Cs2KInI6 in Fm-3m, +1.2% biaxial strain in the (001) plane / PBEsol / E_strain 1.093 meV per atom / mean biaxial stress (tension positive) 0.339 GPa
trigonal lithium barium gallium fluoride (LiBaGaF6) in P312 / PBE / min. optical phonon freq. at Γ (imag. as negative) 67.41 cm^-1
Cd5Sn in R32, +1% biaxial strain in the (0001) plane / PBEsol / a-axis length 5.346 Å / unit-cell edge length c 16.11 Å / ρ 8.505 g cm⁻³ / mean nearest-neighbour (NN) spacing 3.062 Å / distance from tin to the closest atom in its first coordination shell 3.087 Å / distance from Sn to its farthest first-shell neighbor 3.230 Å
monoclinic Sn2Ge3Se2Te3 in Cm, ε_biax = +1.5% in the (001) plane / PW91 / calculated VBM–CBM gap 0.00 eV